Computed values

When As substituting for N in RbVN2 in Fd-3m (1 in 16) is calculated with r2SCAN+D3(BJ)-ATM (remark: doubtful: the cell's symmetry or starting geometry may have kept it from a lower structure), the substitution energy is 2.08 eV.
We ran TM on Se(Cl) in NaO2Cl in C2/c, #15 (sublattice concentration 1/6) (remark: doubtful: it includes the strain energy of another functional's geometry) and found that its substitution energy is -1.59 eV.
When Al substituting for B in TaMo2B2 in P4/mbm (1 in 12) is calculated with GGA-PBEsol, the substitution energy is 1.98 eV.
We ran MACE-MPA-0 (machine-learned potential) on Cd(Zn) in CaZn2GaAl intermetallic in I-4m2, #119 (sublattice concentration 1/10) and found that its substitution energy is 0.39 eV.